amorphous phase of Ta₄₅Si₃₀C₂₅, quenched from the melt by r2SCAN on PBEsol geometries (remark: some light atoms bonded to each other; a learned potential made the glass) => estimated proportion of the projected density of states (PDOS) at E_F due to Ta 85 %, estimated proportion of the projected density of states (PDOS) at E_F due to Si 8 %, estimated proportion of the projected density of states (PDOS) at E_F due to C 6 %
elemental ruthenium (P6₃/mmc), Sb randomly substituted for Ru, concentration of 12.0 per 100 host sites by DFT (PBEsol) => N(E_F) 0.85 states/(eV atom)
Ga:ZrO₂ in the antipolar Pbca phase, 6.25 cation% Ga, with compensating V_O on 1.56% of O sites, in-plane lattice fixed to the polar phase's (111) plane at -1% biaxial strain, most stable orientation of this phase, one Zr₃₀Ga₂O₆₃ special quasirandom structure by HSE06 on r2SCAN+rVV10 geometries (remark: not checked against measurements; the polar phase is strongly distorted) => HOMO offset relative to the polar Pca2_1 film, with levels aligned at the anions 0.02 eV, CBM relative to the polar Pca21 film's CBM, anion-aligned -0.11 eV
dissociation of adsorbed RhH(CO)₄ into adsorbed Rh(CO)₄ and H on H-precovered Rh(111) (9.9 H atoms per nm²), A = 1.01 nm² by r2SCAN+rVV10//rev-vdW-DF2 (remark: the same calculation in rev-vdW-DF2 missed its lab check on clean surfaces' barriers; the slab's lower magnetic state isn't used; the clean surface's value is doubtful) => ΔE_TS relative to the clean surface (gas-phase reference for both) 0.39 eV
SiBr₄ on clean monoclinic HfO₂(1̄11), molecular adsorbate, areal density 0.76 nm⁻² by rev-vdW-DF2//r2SCAN+rVV10 (remark: not checked against measurements; at best metastable, as a reacted form is lower in r2SCAN+rVV10; a bond of the surface opens) => energy of adsorption, negative when adsorption is favorable -0.99 eV
Ru(Me-amd)(CO)2 adsorbed on Al/Ru-terminated RuAl(110), Me-amd: N,N'-dimethylacetamidinate by optB88-vdW//rev-vdW-DF2 (remark: the same calculation in rev-vdW-DF2 missed its lab check) => formation energy (reference states: Ru(s), CH₄(g), NH₃(g), H₂O(g), H₂(g)) 5.15 eV
HfO₂:(Mg,Nb) in the polar Pca2₁ phase, on 6.25% and 12.5% of cation sites respectively, zero stress, single Hf₂₆Nb₄Mg₂O₆₄ SQS, single domain, axis 1 ∥ long axis, axis 3 ∥ P (fluorite reference) by r2SCAN+rVV10 (remark: not checked against measurements) => elastic stiffness constant C11 363 GPa, elastic stiffness constant C22 394 GPa, elastic stiffness constant C33 389 GPa, elastic stiffness constant C23 125 GPa, elastic stiffness constant C13 99 GPa, elastic stiffness constant C12 136 GPa
O vacancy with added S near the interface of monoclinic HfO₂(001) on amorphous SiO₂, d = 0.2 Å from interface 1 into m-HfO₂ by r2SCAN meta-GGA (remark: one site in one model; a metastable level in HSE06; the defect moves or rebonds away from this site; includes a wider rearrangement of the stack; the same calculation in HSE06 missed its lab check) => CTL (+2/+1) relative to the m-HfO₂ VBM 2.08 eV, CTL (+1/0) relative to the m-HfO₂ VBM 1.20 eV
gaseous GeHMeCl2, name: dichloro(methyl)germane by binary-encounter-Bethe (BEB) theory on G0W0 levels//ωB97X-D3(BJ) (remark: not checked against measurements) => electron-impact total ionization cross section (TICS) at 12 eV 0.120 Å², electron-impact total ionization cross section (TICS) at 15 eV 1.75 Å², electron-impact total ionization cross section (TICS) at 20 eV 5.15 Å², electron-impact total ionization cross section (TICS) at 30 eV 9.73 Å², electron-impact total ionization cross section (TICS) at 50 eV 13.1 Å², electron-impact total ionization cross section (TICS) at 70 eV 13.6 Å²
α-cristobalite SiO₂(101) surface with 4.9 single silanol groups/nm², reaction O-H* + GeH4 → O-GeH3* + H2 (first ligand exchange), simulation cell of area 1.63 nm² by transition-state theory on rev-vdW-DF2//r2SCAN+rVV10 (remark: r2SCAN+rVV10 missed its lab check on barriers) => decadic logarithm of the rate of passage over the barrier (s⁻¹ per empty site) starting from gas at 1 Torr and 100 °C -19.9, decadic logarithm of the rate of passage over the barrier (s⁻¹ per empty site) starting from gas at 1 Torr and 200 °C -15.1, decadic logarithm of the rate of passage over the barrier (s⁻¹ per empty site) starting from gas at 1 Torr and 300 °C -11.9, decadic logarithm of the rate of passage over the barrier (s⁻¹ per empty site) starting from gas at 1 Torr and 400 °C -9.7, base-10 logarithm of the forward reaction rate constant (s⁻¹) from the adsorbed complex at 100 °C -12.7, base-10 logarithm of the forward reaction rate constant (s⁻¹) from the adsorbed complex at 200 °C -7.5
non-crystalline In–Ga–Zn oxide with [In]:[Ga]:[Zn] = 1:3:6, Zn atom (bonded to 4 O; 3.96 Å from the defect) at an O vacancy holding one H (charge +1; as H on metal; the missing O was bonded to 1 Ga and 2 Zn; nearest metals Zn at 1.8 Å, Ga at 1.8 Å, Ga at 2.8 Å, Zn at 2.9 Å and Zn at 3.4 Å) by LAK on r2SCAN geometries (remark: such values missed their lab check; a learned potential made the glass) => ⁶⁷Zn C_Q 47.6 MHz
beta-gallium sesquioxide (C2/m), (F(O)–Li(Ga)) defect complex, charge +1, spin 1, on the Ga site with 4 O at a mean 1.84 Å and the O site with 3 Ga at a mean 1.91 Å, about Cs symmetry, nucleus: Ga with 6 O at 1.93 to 2.07 Å, 2.01 Å from the atom with the most spin, mean of 2 alike by PBEsol on HSE06 geometries (remark: the sign means little, as η is near 1) => ⁶⁹Ga quadrupolar coupling constant C_Q 10.3 MHz